DFT results

Task: estimate the r²SCAN result for an In atom (bonded to 6 O; 2.61 Å from the defect) at interstitial H (charge +1; as a hydroxyl; nearest metals Zn at 2.3 Å, Ga at 2.4 Å, Zn at 2.4 Å, In at 2.6 Å and Zn at 2.7 Å) in amorphous InGaZnO4 (cooled at 3 K/ps) (remark: such values missed their lab check, which had only other elements; a learned potential made the glass).
Answer: indium-115 quadrupolar coupling C_Q -87 MHz and quadrupolar asymmetry 0.68